Simulation summary

Crystal	Symmetry	System	Theory	Calculated band-gap energy [eV]
SnMgHgSe2S2	C2	-	HSE06@PBE	2.14
thortveitite-type Cd2As2O7	C2/m	+1.5% biaxial strain in (001), no Poisson relaxation	HSE06@PBE	3.12
MnFe2Ni9	P4/mmm	+3% biaxial strain in the (110) plane	DFT-PBE	0.00
SnGe2Si3N8	Pm	+1.2% biaxial strain parallel to (001)	GLLB-SC	4.21